Compound, Symmetry, Theory, Calculated density [g/cm3], Decomposition energy ΔEd (compound minus competing phases) [meV per atom], Energy of cohesion [eV per atom]
Rb₃Ag₃P₂, "R3̄m, no. 166", r2SCAN+rVV10, 4.78, -39, 2.77